[r2SCAN meta-GGA] tetragonal La2PtZn3Ga4 [#115]: imaginary part of the dielectric constant due to interband transitions at 0.5 eV = 72, imaginary part of the dielectric constant due to interband transitions at 0.75 eV = 39, imaginary part of the dielectric constant due to interband transitions at 1 eV = 29, imaginary part of the dielectric constant due to interband transitions at 1.25 eV = 21, imaginary part of the dielectric constant due to interband transitions at 1.5 eV = 27, imaginary part of the dielectric constant due to interband transitions at 2 eV = 21
[r2SCAN meta-GGA] tetragonal CaPtIn5 [#123]: imaginary part of the dielectric constant due to interband transitions at 0.5 eV = 51, imaginary part of the dielectric constant due to interband transitions at 0.75 eV = 49, imaginary part of the dielectric constant due to interband transitions at 1 eV = 48, imaginary part of the dielectric constant due to interband transitions at 1.25 eV = 40, imaginary part of the dielectric constant due to interband transitions at 1.5 eV = 35, imaginary part of the dielectric constant due to interband transitions at 2 eV = 24
[r2SCAN meta-GGA] Sc6As2TeSe3 [C2/m]: imaginary part of the dielectric constant due to interband transitions at 3 eV = 6.4, imaginary part of the dielectric constant due to interband transitions at 5 eV = 9.0
[r2SCAN meta-GGA] Ti5VMn4 [P4/mmm]: imaginary part of the dielectric constant due to interband transitions at 0.5 eV = 74, imaginary part of the dielectric constant due to interband transitions at 0.75 eV = 42, imaginary part of the dielectric constant due to interband transitions at 1 eV = 27, imaginary part of the dielectric constant due to interband transitions at 1.25 eV = 20, imaginary part of the dielectric constant due to interband transitions at 1.5 eV = 16, imaginary part of the dielectric constant due to interband transitions at 2 eV = 16
[r2SCAN meta-GGA] orthorhombic Sr3Ni4Ir2As6 [#71]: imaginary part of the dielectric constant due to interband transitions at 0.5 eV = 44, imaginary part of the dielectric constant due to interband transitions at 0.75 eV = 38, imaginary part of the dielectric constant due to interband transitions at 1 eV = 24, imaginary part of the dielectric constant due to interband transitions at 1.25 eV = 17, imaginary part of the dielectric constant due to interband transitions at 1.5 eV = 14, imaginary part of the dielectric constant due to interband transitions at 2 eV = 11
[r2SCAN meta-GGA] NiRh2Te2 [Ibam]: imaginary part of the dielectric constant due to interband transitions at 0.5 eV = 54, imaginary part of the dielectric constant due to interband transitions at 0.75 eV = 46, imaginary part of the dielectric constant due to interband transitions at 1 eV = 35, imaginary part of the dielectric constant due to interband transitions at 1.25 eV = 33, imaginary part of the dielectric constant due to interband transitions at 1.5 eV = 34, imaginary part of the dielectric constant due to interband transitions at 2 eV = 25
[r2SCAN meta-GGA] orthorhombic SrAu3Al2 [#63]: imaginary part of the dielectric constant due to interband transitions at 0.5 eV = 80, imaginary part of the dielectric constant due to interband transitions at 0.75 eV = 42, imaginary part of the dielectric constant due to interband transitions at 1 eV = 30, imaginary part of the dielectric constant due to interband transitions at 1.25 eV = 25, imaginary part of the dielectric constant due to interband transitions at 1.5 eV = 22, imaginary part of the dielectric constant due to interband transitions at 2 eV = 15
[r2SCAN meta-GGA] hexagonal Ag6ZnAl [#187]: imaginary part of the dielectric constant due to interband transitions at 0.5 eV = 82, imaginary part of the dielectric constant due to interband transitions at 0.75 eV = 54, imaginary part of the dielectric constant due to interband transitions at 1 eV = 42, imaginary part of the dielectric constant due to interband transitions at 1.25 eV = 18, imaginary part of the dielectric constant due to interband transitions at 1.5 eV = 9.8, imaginary part of the dielectric constant due to interband transitions at 2 eV = 5.0
[r2SCAN+rVV10] orthorhombic Rb4AuO [#63]: imaginary part of the dielectric constant due to interband transitions at 0.5 eV = 11, imaginary part of the dielectric constant due to interband transitions at 0.75 eV = 5.9, imaginary part of the dielectric constant due to interband transitions at 1 eV = 4.3, imaginary part of the dielectric constant due to interband transitions at 1.25 eV = 4.2, imaginary part of the dielectric constant due to interband transitions at 1.5 eV = 2.1, imaginary part of the dielectric constant due to interband transitions at 2 eV = 1.0
[r2SCAN+rVV10] tetragonal Y2Bi [#139]: imaginary part of the dielectric constant due to interband transitions at 3 eV = 13, imaginary part of the dielectric constant due to interband transitions at 5 eV = 10
[r2SCAN meta-GGA] Ca3Ag4 [R-3]: imaginary part of the dielectric constant due to interband transitions at 0.5 eV = 106, imaginary part of the dielectric constant due to interband transitions at 0.75 eV = 49, imaginary part of the dielectric constant due to interband transitions at 1 eV = 37, imaginary part of the dielectric constant due to interband transitions at 1.25 eV = 24, imaginary part of the dielectric constant due to interband transitions at 1.5 eV = 16, imaginary part of the dielectric constant due to interband transitions at 2 eV = 8.5
[r2SCAN+rVV10] tetragonal Pb3SnSe4 [#123]: imaginary part of the dielectric constant due to interband transitions at 0.5 eV = 2.7, imaginary part of the dielectric constant due to interband transitions at 0.75 eV = 3.5, imaginary part of the dielectric constant due to interband transitions at 1 eV = 4.9, imaginary part of the dielectric constant due to interband transitions at 1.25 eV = 7.1, imaginary part of the dielectric constant due to interband transitions at 1.5 eV = 11, imaginary part of the dielectric constant due to interband transitions at 2 eV = 19
[r2SCAN meta-GGA] tetragonal MgIr2Al [#123]: imaginary part of the dielectric constant due to interband transitions at 3 eV = 11, imaginary part of the dielectric constant due to interband transitions at 5 eV = 6.2
[r2SCAN meta-GGA] cubic Sc12Ni6P [#204]: imaginary part of the dielectric constant due to interband transitions at 0.5 eV = 27, imaginary part of the dielectric constant due to interband transitions at 0.75 eV = 58, imaginary part of the dielectric constant due to interband transitions at 1 eV = 39, imaginary part of the dielectric constant due to interband transitions at 1.25 eV = 30, imaginary part of the dielectric constant due to interband transitions at 1.5 eV = 21, imaginary part of the dielectric constant due to interband transitions at 2 eV = 20
[r2SCAN meta-GGA] tetragonal Sc6HfIn [#123]: imaginary part of the dielectric constant due to interband transitions at 3 eV = 12, imaginary part of the dielectric constant due to interband transitions at 5 eV = 6.6
[r2SCAN meta-GGA] tetragonal TiFeCo2Ir2Ga2 [#115]: imaginary part of the dielectric constant due to interband transitions at 3 eV = 26, imaginary part of the dielectric constant due to interband transitions at 5 eV = 10